rock-salt CsBr (Fm-3m), (001) surface, 7.2 Å film
functional: DFT-LDA
surface energy: 0.15 J m⁻²

Zr2Ti2NbN5(010) (Immm, No. 71), 6.6 Å thin film
functional: PET-OMAD-S (machine-learned potential)
surface energy: 1.21 J m⁻²

cadmium tin arsenide (CdSnAs2) (R-3m, No. 166), (11-20)-oriented surface, 8.0 Å thin film
functional: GGA-PBEsol
surface energy: 0.58 J m⁻²

HfPtSi (Pnma), (110) surface, 8.3 Å film
functional: MACE-MPA-0 (machine-learned potential)
surface energy: 2.00 J m⁻²

Ni2Cu3 (C2/m), (001) surface, 12.1 Å film
functional: r²SCAN
remark: doubtful: it includes the strain energy of another functional's geometry
surface energy: 2.52 J m⁻²

TaVO5(010) (P21/m, No. 11), 9.3 Å thin film
functional: CHGNet 0.3.0 (machine-learned potential)
surface energy: 0.44 J m⁻²

YSc2AlN4(010) (C2/m, No. 12), 8.0 Å thin film
functional: GGA-PBE
surface energy: 2.08 J m⁻²

PdAuSn2 (P-3m1), (11-20) surface, 6.4 Å film
functional: GGA-PBEsol
remark: doubtful: it includes the strain energy of another functional's geometry
surface energy: 0.92 J m⁻²

CoNiSi4(110) (I41/amd, No. 141), 7.6 Å thin film
functional: GGA-PBE
surface energy: 1.49 J m⁻²

zirconia (ZrO2) (P42/nmc, No. 137), (100)-oriented surface, 5.4 Å thin film
functional: GGA-PBEsol
surface energy: 1.76 J m⁻²
experiment: ZrO2 (tetragonal, P42/nmc): mean surface energy = 0.9 J/m² (nanostructure, surface enthalpy, nanocrystalline samples, area from XRD crystallite size, oxide melt solution calorimetry)

Ga3PSb2 (Imm2), (100) surface, 4.2 Å film
functional: r²SCAN
surface energy: 0.49 J m⁻²

iron monoboride (FeB) (Cmcm, No. 63), (001)-oriented surface, 7.4 Å thin film
functional: r²SCAN
remark: doubtful: it includes the strain energy of another functional's geometry
surface energy: 3.08 J m⁻²

molybdenum monocarbide (MoC) (F-43m, No. 216), (110)-oriented surface, 4.9 Å thin film
functional: GGA-PBE
remark: doubtful: it includes the strain energy of another functional's geometry
surface energy: 1.73 J m⁻²

KAgSb2S4(100) (C2, No. 5), 17.1 Å thin film
functional: PBE+D3
remark: doubtful: it includes the strain energy of another functional's geometry
surface energy: 0.18 J m⁻²

Al2O3 (R3m), (11-20) surface, 4.5 Å film
functional: MACE-MPA-0 (machine-learned potential)
surface energy: 1.35 J m⁻²
experiment: Al2O3 (phase not stated): mean surface energy = 0.905 J/m² (face)

Zr2InC MAX phase(10-10), 8.7 Å thin film
functional: GGA-PBEsol
surface energy: 2.35 J m⁻²